Simulation summary

monoclinic HfO2 [P21/c], La on Hf's site next to interstitial Cu, charge +1, spin 1/2, about C1 symmetry, nucleus: Hf with 7 O at 2.05 to 2.23 Å and 1 Cu at 2.56 Å, 2.56 Å from the atom with the most spin by PBEsol on HSE06 geometries (remark: hardly checked against measurements for such a metal; the isotropic part lacks core polarization) => ¹⁷⁷Hf Fermi contact hyperfine interaction -5.59 MHz, axial part (A∥ − A_iso)/2 of the ¹⁷⁷Hf hyperfine tensor -0.22 MHz
HfZrO4 [Pc], C on O's site next to Sc on Hf's site, polar orthorhombic phase, Hf and Zr in alternate (001) planes, charge 0, spin 1/2, on the O site with 2 Hf and 1 Zr at a mean 2.11 Å, about C1 symmetry, nucleus: Hf with 6 O at 2.09 to 2.39 Å and 1 C at 2.23 Å, 2.23 Å from the atom with the most spin by r²SCAN on HSE06 geometries (remark: this charge is never the stable one; the isotropic part lacks core polarization) => ¹⁷⁷Hf Fermi contact hyperfine interaction 202 MHz, axial part (A∥ − A_iso)/2 of the ¹⁷⁷Hf hyperfine tensor 16.0 MHz